DFT results

DFT-PBE gives Al<sub>4</sub>AsPSb<sub>2</sub> [Pm, no. 6] (remark: without LO-TO splitting) a highest optical phonon frequency at Γ of 394 cm-1.
MACE-MPA-0 (machine-learned potential) gives YInGa2O6 [R3] an elastic stiffness c44 of 57.10 GPa, a Hill-averaged Poisson ratio of 0.304, a speed of sound (longitudinal, polycrystalline) of 5.960 km/s, a v<sub>t</sub> (polycrystal) of 3.163 km/s and a θ<sub>D</sub>^el of 463.3 K.
PBE+D3(BJ) predicts that SbNbSe<sub>2</sub>Te<sub>2</sub> [P-6m2, no. 187] (same cell size and shape as AsNbSe<sub>2</sub>Te<sub>2</sub>) has a density of states N(E) averaged over approximately E<sub>F</sub> ± 0.2 eV of 0.673 states/eV per atom.
PET-OMat-S (machine-learned potential) predicts that TlGa<sub>2</sub>AlP<sub>4</sub> [Cm, no. 8] (pressurized to 1.5 GPa) has a cell volume per atom of 22.0 Å³ per atom.
r2SCAN+D3(BJ)-ATM predicts that CuBiH<sub>4</sub> [Cmmm, no. 65] (pressurized to 4 GPa) (remark: doubtful: it relaxed to a cell whose proportions differ from the given one's by over 8%) has a calculated E<sub>gap</sub> of 0.00 eV.
DFT-PBE gives MgCu<sub>2</sub>ZrO<sub>4</sub> [P-6m2, no. 187] a cell volume per atom of 12.5 Å³ per atom.
rSCAN gives cubic HfO2 [Fm-3m] a calculated E<sub>gap</sub> of 4.32 eV. Experiment gives HfO2 (phase not stated) a band gap of 5.68 eV (approximate value).
DFT-PBEsol gives RbTi2CP [P4mm] a cell volume per atom of 22.6 Å³ per atom.
DFT (r2SCAN) gives elpasolite Cs2LiYCl6 [Fm-3m] (+2% uniaxial strain along [110]) a density of 3.270 g/cm³, a mean NN distance of 2.830 Å, a shortest Y–neighbor distance in the first coordination shell of 2.633 Å, a longest Y–neighbour distance in the first coordination sphere of 2.640 Å and a mean transverse strain ε<sub>trans</sub> of -0.508 %. Measurements on unstrained Cs2LiYCl6 (Fm-3m) find a density of 3.31 g/cm³.
SCAN gives Li3Sb [Fm-3m] (on the lattice of Li3Bi) (remark: doubtful: the result may have an error that comes from the set-up or the analysis) a G<sub>VRH</sub> of 3.26 GPa, an E<sub>VRH</sub> of 9.40 GPa, an elastic stiffness c11 of 46.21 GPa, an elastic stiffness c12 of 18.05 GPa and an elastic stiffness c44 of 0.39 GPa.
WC predicts that zinc-blende aluminum nitride has an average electron effective mass of 0.36 m₀.
DFT-PBEsol gives alpha-zirconium monosilicide (strained +3.38% in shear between [010] and [100]) a density of states N(E) averaged over approximately E<sub>F</sub> ± 0.2 eV of 0.267 states/eV per atom, a ΔE vs. the undeformed cell of 9.376 meV per atom and a shear stress of 5.123 GPa.
PBE0@PBE gives a free-standing 2D crystal of AgBP<sub>2</sub>S<sub>6</sub> (isotropic in-plane strain of +0.75%) a calculated min. direct gap of 3.016 eV.
DFT-PBE gives TlInSeTe [Ima2, no. 46] (+2% biaxial strain parallel to (010)) a cell volume per atom of 33.3 Å³ per atom.
MACE-MPA-0 (machine-learned potential) predicts that Sr2RuNbO6 [I4/m] (-3% uniaxial strain along [110]) has a cell volume per atom of 12.9 Å³ per atom.
GFN1-xTB (tight binding) predicts that ordered Si<sub>0.5</sub>Ge<sub>0.5</sub> [P3m1, no. 156] ((0001)-plane biaxial strain: +1.6%, cell clamped out of plane) has a ΔE vs. the undeformed cell of 6.504 meV per atom and an average in-plane normal stress (+ tensile, − compressive) of 2.693 GPa.